First-principles data

Q: What does HSE06 hybrid DFT give for Ni on Si's site in diamond cubic Si [Fd-3m] (charge -2, spin 1, about C3v symmetry, nucleus: Si with 4 Si at 2.35 to 2.36 Å, 6.02 Å from the atom with the most spin, mean of 3 alike) (remark: the isotropic part lacks core polarization)?
A: The principal ²⁹Si hyperfine value (smallest in size) is -3.68 MHz, the principal ²⁹Si hyperfine value (middle in size) is -3.75 MHz and the principal ²⁹Si hyperfine value (largest in size) is -5.28 MHz.

Q: What does HSE06 hybrid DFT give for the tin-carbon pair (Sn(Si)–C(Si)) in alpha-quartz silica (charge +1, spin 1/2, about C1 symmetry, nucleus: Si with 4 O at 1.61 to 1.62 Å, 4.16 Å from the atom with the most spin) (remark: the isotropic part lacks core polarization)?
A: The principal ²⁹Si hyperfine value (smallest in size) is -0.61 MHz, the principal ²⁹Si hyperfine value (middle in size) is -0.62 MHz and the principal ²⁹Si hyperfine value (largest in size) is -1.73 MHz.